First-principles data

NZr (P63/mmc, No. 194) / DFT (r2SCAN) / product λ⟨ω²⟩ of EPC constant and mean square phonon frequency in r2SCAN, with any SOC correction: 288 meV² / logarithmic average phonon frequency ω_log in r2SCAN, including any spin-orbit correction: 35.3 meV
In2Mg6N (P4/mmm, No. 123) / DFT (r2SCAN) / product λ⟨ω²⟩ of EPC constant and mean square phonon frequency in r2SCAN, with any SOC correction: 200 meV² / logarithmic average phonon frequency ω_log in r2SCAN, including any spin-orbit correction: 17.7 meV
B4MgNb (Pmmm, No. 47) / DFT (r2SCAN) / product λ⟨ω²⟩ of EPC constant and mean square phonon frequency in r2SCAN, with any SOC correction: 849 meV² / logarithmic average phonon frequency ω_log: 40.0 meV
ScTe4 (P4/mcc, No. 124) / Eliashberg theory (on r²SCAN's linear response, with PBEsol's spin-orbit correction) / product λ⟨ω²⟩ of EPC constant and mean square phonon frequency in r2SCAN, with any SOC correction: 104 meV² / logarithmic average phonon frequency ω_log in r2SCAN, including any spin-orbit correction: 9.7 meV
O2Zr3 (R-3c, No. 167) / DFT (r2SCAN) / product λ⟨ω²⟩ of EPC constant and mean square phonon frequency in r2SCAN, with any SOC correction: 135 meV² / logarithmic average phonon frequency ω_log in r2SCAN, including any spin-orbit correction: 19.8 meV
GeSc (Cmcm, No. 63) / DFT (r2SCAN) / product λ⟨ω²⟩ of EPC constant and mean square phonon frequency in r2SCAN, with any SOC correction: 142 meV² / logarithmic average phonon frequency ω_log in r2SCAN, including any spin-orbit correction: 19.9 meV
Hf2AsTe2 (R-3m) / Eliashberg theory (on r²SCAN's linear response, with PBEsol's spin-orbit correction) / product λ⟨ω²⟩ of EPC constant and mean square phonon frequency in r2SCAN, with any SOC correction: 77 meV² / logarithmic average phonon frequency ω_log in r2SCAN, including any spin-orbit correction: 11.4 meV
ScSe (P63/mmc, No. 194) / DFT (r2SCAN) / product λ⟨ω²⟩ of EPC constant and mean square phonon frequency in r2SCAN, with any SOC correction: 135 meV² / logarithmic average phonon frequency ω_log in r2SCAN, including any spin-orbit correction: 17.0 meV
Ag4Mg2Sr (I4/mmm, No. 139) / DFT (r2SCAN) / product λ⟨ω²⟩ of EPC constant and mean square phonon frequency in r2SCAN, with any SOC correction: 65 meV² / logarithmic average phonon frequency ω_log in r2SCAN, including any spin-orbit correction: 11.0 meV
β1-Cu3Al (Fm-3m) / DFT (r2SCAN) / product λ⟨ω²⟩ of EPC constant and mean square phonon frequency in r2SCAN, with any SOC correction: 112 meV² / logarithmic average phonon frequency ω_log in r2SCAN, including any spin-orbit correction: 12.3 meV
Sc3GaN (Pm-3m) / DFT (r2SCAN) / product λ⟨ω²⟩ of EPC constant and mean square phonon frequency in r2SCAN, with any SOC correction: 231 meV² / logarithmic average phonon frequency ω_log in r2SCAN, including any spin-orbit correction: 29.2 meV
CaIr4Y (P-6m2, No. 187) / Eliashberg theory (on r²SCAN's linear response, with PBEsol's spin-orbit correction) / product λ⟨ω²⟩ of EPC constant and mean square phonon frequency in r2SCAN, with any SOC correction: 117 meV² / logarithmic average phonon frequency ω_log: 14.4 meV
As3SSc4 (Cmmm, No. 65) / DFT (r2SCAN) / product λ⟨ω²⟩ of EPC constant and mean square phonon frequency in r2SCAN, with any SOC correction: 134 meV² / logarithmic average phonon frequency ω_log in r2SCAN, including any spin-orbit correction: 25.0 meV
Te3Zr (P21/m, No. 11) / Eliashberg theory (on r²SCAN's linear response, with PBEsol's spin-orbit correction) / product λ⟨ω²⟩ of EPC constant and mean square phonon frequency in r2SCAN, with any SOC correction: 117 meV² / logarithmic average phonon frequency ω_log in r2SCAN, including any spin-orbit correction: 10.9 meV
Y4RhAl12 (Im-3m) / DFT (r2SCAN) / product λ⟨ω²⟩ of EPC constant and mean square phonon frequency in r2SCAN, with any SOC correction: 158 meV² / logarithmic average phonon frequency ω_log in r2SCAN, including any spin-orbit correction: 22.7 meV
N4Sc5Zr (C2/m, No. 12) / DFT (r2SCAN) / product λ⟨ω²⟩ of EPC constant and mean square phonon frequency in r2SCAN, with any SOC correction: 457 meV² / logarithmic average phonon frequency ω_log: 38.2 meV
LaMg2Sb2 (P-3m1) / Eliashberg theory (on r²SCAN's linear response, with PBEsol's spin-orbit correction) / product λ⟨ω²⟩ of EPC constant and mean square phonon frequency in r2SCAN, with any SOC correction: 66 meV² / logarithmic average phonon frequency ω_log in r2SCAN, including any spin-orbit correction: 9.2 meV
C3N2Nb2Ti3 (R3m, No. 160) / DFT (r2SCAN) / product λ⟨ω²⟩ of EPC constant and mean square phonon frequency in r2SCAN, with any SOC correction: 410 meV² / logarithmic average phonon frequency ω_log in r2SCAN, including any spin-orbit correction: 38.6 meV
HfSbZr (Pnma, No. 62) / Eliashberg theory (on r²SCAN's linear response, with PBEsol's spin-orbit correction) / product λ⟨ω²⟩ of EPC constant and mean square phonon frequency in r2SCAN, with any SOC correction: 105 meV² / logarithmic average phonon frequency ω_log in r2SCAN, including any spin-orbit correction: 12.6 meV
C40 TaSi2 (P6422) / Eliashberg theory (on r²SCAN's linear response, with PBEsol's spin-orbit correction) / product λ⟨ω²⟩ of EPC constant and mean square phonon frequency in r2SCAN, with any SOC correction: 338 meV² / logarithmic average phonon frequency ω_log: 23.5 meV
CoNi3Si8 (Pm-3m) / DFT (r2SCAN) / product λ⟨ω²⟩ of EPC constant and mean square phonon frequency in r2SCAN, with any SOC correction: 177 meV² / logarithmic average phonon frequency ω_log in r2SCAN, including any spin-orbit correction: 24.9 meV
N4TaTi4 (I4/m, No. 87) / Eliashberg theory (on r²SCAN's linear response, with PBEsol's spin-orbit correction) / product λ⟨ω²⟩ of EPC constant and mean square phonon frequency in r2SCAN, with any SOC correction: 917 meV² / logarithmic average phonon frequency ω_log in r2SCAN, including any spin-orbit correction: 33.6 meV
Cu2Si2Sr (I4/mmm, No. 139) / DFT (r2SCAN) / product λ⟨ω²⟩ of EPC constant and mean square phonon frequency in r2SCAN, with any SOC correction: 206 meV² / logarithmic average phonon frequency ω_log in r2SCAN, including any spin-orbit correction: 20.3 meV
antiperovskite InNSc3 / DFT (r2SCAN) / product λ⟨ω²⟩ of EPC constant and mean square phonon frequency in r2SCAN, with any SOC correction: 210 meV² / logarithmic average phonon frequency ω_log in r2SCAN, including any spin-orbit correction: 30.5 meV